DFT results

TaCu<sub>2</sub> (space group Fd-3m) by MACE-MPA-0 (machine-learned potential) => shear modulus (VRH average) 63.22 GPa, Hill Young's modulus E<sub>H</sub> 168.1 GPa, single-crystal elastic constant C11 244.5 GPa, single-crystal elastic constant C12 123.8 GPa, single-crystal elastic constant C44 65.21 GPa, Hill-averaged Poisson ratio 0.329
NbSn (space group P2<sub>1</sub>3) by r2SCAN => electronic DOS in a window of about ±0.2 eV centered on the Fermi energy 0.429 states/eV per atom, relative energy vs. the I4/mmm polymorph -53.24 meV atom⁻¹
ScAuSn (space group P63/mmc) by PET-MAD-S 1.6 (machine-learned potential) => shear modulus (VRH average) 20.32 GPa, Hill Young's modulus E<sub>H</sub> 56.29 GPa, relative energy vs. the P-62m polymorph 43.62 meV atom⁻¹, Hill-averaged Poisson ratio 0.385, longitudinal wave velocity of the polycrystalline aggregate 3.358 km/s, polycrystalline transverse sound velocity 1.452 km/s
chalcopyrite CdGeAs2 (space group I-42d), at 2 GPa by SCAN+rVV10 => V/N 24.2 Å³ per atom
TaVSi<sub>2</sub>As<sub>2</sub> (space group P4mm) by r2SCAN => electronic DOS in a window of about ±0.2 eV centered on the Fermi energy 0.226 states/eV per atom
AlN, strained +3% in shear between [1-100] and [11-20] by HSEsol => CBM effective mass 0.30 m_e
Sc<sub>2</sub>GeS<sub>4</sub> (space group Fd-3m) by r2SCAN => bulk modulus B 63 GPa
Ba<sub>3</sub>SrRh<sub>2</sub>O<sub>9</sub> (space group P-3m1) by PBEsol => electronic DOS in a window of about ±0.4 eV centered on the Fermi energy 0.483 states/eV per atom, spin polarization ratio near the Fermi energy -38.98 %, maximum spin magnetic moment on a single atom 0.844 Bohr magnetons